Calculations on a Ga atom (bonded to 4 O; 3.95 Å from the defect) at an O vacancy holding two H (charge 0; as two H on metals; the missing O was bonded to 3 Ga; nearest metals Ga at 2.0 Å, Ga at 2.1 Å, Ga at 2.5 Å, Ga at 3.4 Å and In at 3.5 Å) in amorphous In-Ga mixed oxide with a molar In-to-Ga ratio of 1:5 with DFT-r2SCAN (remark: not checked against measurements; a learned potential made the glass; with the core hole its sign may differ) yield a Ga 1s binding energy shift in the initial-state approximation, relative to the Ga mean in the pristine film of -0.14 eV and an initial-state Ga 1s core-level binding energy shift relative to the same atom in the defect-free structure of -0.15 eV. With DFT-r2SCAN, we obtain for a Ga atom (bonded to 5 O; to 4 O without the defect; 3.07 Å from the defect) at interstitial H (charge +1; as a hydroxyl; nearest metals Ga at 2.3 Å, Ga at 2.4 Å, Ga at 2.7 Å, Ga at 2.9 Å and Ga at 3.0 Å) in amorphous Ga-Zn oxide (Ga:Zn = 5:1) (remark: not checked against measurements; a learned potential made the glass; without the cell's charged background, about 0.2 eV higher per unit of positive charge; with the core hole its sign may differ) a Ga 1s binding energy shift in the initial-state approximation, relative to the Ga mean in the pristine film of 0.12 eV and an initial-state Ga 1s core-level binding energy shift relative to the same atom in the defect-free structure of 0.09 eV. Calculations on a Ga atom (bonded to 4 O; 3.96 Å from the defect) at interstitial H (charge +1; as a hydroxyl; nearest metals Zn at 2.3 Å, Ga at 2.3 Å, Zn at 2.8 Å, Ga at 2.9 Å and Ga at 3.0 Å) in amorphous In-Ga-Zn-O (In:Ga:Zn = 1:3:2) with DFT-r2SCAN (remark: not checked against measurements; a learned potential made the glass; includes a lasting rearrangement of the glass; without the cell's charged background, about 0.2 eV higher per unit of positive charge; with the core hole its sign may differ) yield a Ga 1s binding energy shift in the initial-state approximation, relative to the Ga mean in the pristine film of 0.06 eV and an initial-state Ga 1s core-level binding energy shift relative to the same atom in the defect-free structure of 0.12 eV. With DFT-r2SCAN, we obtain for a Ga atom (neighbours O at 1.90, 2.00, 2.03, 2.09 and 2.17 Å; H at 1.72 Å; nearest metal In at 2.93 Å; 1.72 Å from the defect) at interstitial H (charge -1; as H on metal; nearest metals Ga at 1.7 Å, Zn at 2.2 Å, In at 2.2 Å, Zn at 2.8 Å and In at 3.1 Å) in amorphous In-Ga-Zn-O (In:Ga:Zn = 1:1:2) (remark: not checked against measurements; a learned potential made the glass; usually not the lowest form at this charge; without the cell's charged background, about 0.2 eV higher per unit of positive charge; with the core hole its sign may differ) a Ga 1s binding energy shift in the initial-state approximation, relative to the Ga mean in the pristine film of 0.19 eV and an initial-state Ga 1s core-level binding energy shift relative to the same atom in the defect-free structure of -0.23 eV. With DFT-r2SCAN, we obtain for a Ga atom (bonded to 4 O; to 5 O without the defect; 2.14 Å from the defect) at an O vacancy (charge +2; the missing O was bonded to 2 Ga and 2 Zn; nearest metals Ga at 2.1 Å, Ga at 2.3 Å, Zn at 2.4 Å, Zn at 2.7 Å and Ga at 3.6 Å) in amorphous Ga-Zn oxide (Ga:Zn = 2:1) (remark: not checked against measurements; a learned potential made the glass; without the cell's charged background, about 0.2 eV higher per unit of positive charge; with the core hole its sign may differ) a Ga 1s binding energy shift in the initial-state approximation, relative to the Ga mean in the pristine film of 0.07 eV and an initial-state Ga 1s core-level binding energy shift relative to the same atom in the defect-free structure of 0.47 eV. With DFT-r2SCAN, we obtain for a Ga atom (bonded to 5 O; 3.79 Å from the defect) at an O vacancy (charge 0; the missing O was bonded to 1 In and 2 Ga; nearest metals In at 1.5 Å, Ga at 1.9 Å, In at 3.2 Å, Ga at 3.2 Å and Ga at 3.4 Å) in amorphous In-Ga oxide (In:Ga = 2:1) (remark: not checked against measurements; a learned potential made the glass; includes a lasting rearrangement of the glass; with the core hole its sign may differ) a Ga 1s binding energy shift in the initial-state approximation, relative to the Ga mean in the pristine film of -0.08 eV and an initial-state Ga 1s core-level binding energy shift relative to the same atom in the defect-free structure of -0.24 eV. With DFT-r2SCAN, we obtain for a Ga atom (bonded to 4 O; 3.34 Å from the defect) at interstitial H (charge -1; as H on metal; nearest metals Ga at 1.7 Å, Ga at 1.9 Å, Ga at 2.8 Å, Ga at 3.2 Å and Ga at 3.3 Å) in Ga<sub>2</sub>O<sub>3</sub> (amorphous) (remark: not checked against measurements; a learned potential made the glass; usually not the lowest form at this charge; without the cell's charged background, about 0.2 eV higher per unit of positive charge; with the core hole its sign may differ) a Ga 1s binding energy shift in the initial-state approximation, relative to the Ga mean in the pristine film of 0.35 eV and an initial-state Ga 1s core-level binding energy shift relative to the same atom in the defect-free structure of -0.14 eV. With DFT-r2SCAN, we obtain for a Ga atom (bonded to 4 O; 3.22 Å from the defect) at an O vacancy with one H 2.7 Å away (charge -1; as H on metal; the missing O was bonded to 2 In and 1 Zn; the metals nearest to the vacant site are Zn at 1.7 Å, In at 1.7 Å, In at 2.3 Å, Zn at 3.2 Å and In at 3.3 Å) in amorphous InGaZnO4 of low density (5.53 g/cm³) (remark: not checked against measurements; a learned potential made the glass; metals trap two of the electrons, and in HSE06 such forms are almost never as stable as charge +1; without the cell's charged background, about 0.2 eV higher per unit of positive charge; with the core hole its sign may differ) a Ga 1s binding energy shift in the initial-state approximation, relative to the Ga mean in the pristine film of -0.25 eV and an initial-state Ga 1s core-level binding energy shift relative to the same atom in the defect-free structure of -0.01 eV. With DFT-r2SCAN, we obtain for a Ga atom (bonded to 5 O; 2.98 Å from the defect) at interstitial H (charge -1; as a hydroxyl; nearest metals Zn at 2.5 Å, Zn at 2.6 Å, Zn at 3.0 Å, Ga at 3.0 Å and Zn at 3.2 Å) in amorphous Ga-Zn mixed oxide with a molar Ga-to-Zn ratio of 1:1 (remark: not checked against measurements; a learned potential made the glass; metals trap two of the electrons; without the cell's charged background, about 0.2 eV higher per unit of positive charge; with the core hole its sign may differ) a Ga 1s binding energy shift in the initial-state approximation, relative to the Ga mean in the pristine film of 0.17 eV and an initial-state Ga 1s core-level binding energy shift relative to the same atom in the defect-free structure of -0.04 eV. Calculations on a Ga atom (bonded to 5 O; to 4 O without the defect; 3.44 Å from the defect) at an O vacancy holding two H (charge 0; as two H on metals; the missing O was bonded to 2 Ga and 1 Zn; nearest metals Ga at 1.8 Å, Zn at 2.0 Å, Ga at 2.8 Å, Zn at 3.2 Å and Zn at 3.3 Å) in amorphous Ga-Zn mixed oxide with a molar Ga-to-Zn ratio of 1:5 with DFT-r2SCAN (remark: not checked against measurements; a learned potential made the glass; includes a lasting rearrangement of the glass; with the core hole its sign may differ) yield a Ga 1s binding energy shift in the initial-state approximation, relative to the Ga mean in the pristine film of 0.46 eV and an initial-state Ga 1s core-level binding energy shift relative to the same atom in the defect-free structure of 0.44 eV. Calculations on a Ga atom (bonded to 5 O; 3.47 Å from the defect) at an O vacancy holding one H (charge -1; as H on metal; the missing O was bonded to 2 In and 2 Ga; nearest metals Ga at 2.3 Å, In at 2.3 Å, Ga at 2.5 Å, In at 2.7 Å and Ga at 2.8 Å) in amorphous In-Ga mixed oxide with a molar In-to-Ga ratio of 1:1 with DFT-r2SCAN (remark: not checked against measurements; a learned potential made the glass; it may ionize in a larger cell; metals trap two of the electrons, and in HSE06 such forms are almost never as stable as charge +1; without the cell's charged background, about 0.2 eV higher per unit of positive charge; with the core hole its sign may differ) yield a Ga 1s binding energy shift in the initial-state approximation, relative to the Ga mean in the pristine film of 0.34 eV and an initial-state Ga 1s core-level binding energy shift relative to the same atom in the defect-free structure of 0.09 eV. With DFT-r2SCAN, we obtain for a Ga atom (bonded to 5 O; 3.40 Å from the defect) at an O vacancy (charge 0; the missing O was bonded to 2 In and 1 Ga; nearest metals Ga at 1.6 Å, In at 1.7 Å, In at 2.7 Å, In at 2.9 Å and Ga at 3.4 Å) in amorphous In-Ga mixed oxide with a molar In-to-Ga ratio of 1:2 (remark: not checked against measurements; a learned potential made the glass; with the core hole its sign may differ) a Ga 1s binding energy shift in the initial-state approximation, relative to the Ga mean in the pristine film of 0.02 eV and an initial-state Ga 1s core-level binding energy shift relative to the same atom in the defect-free structure of 0.39 eV.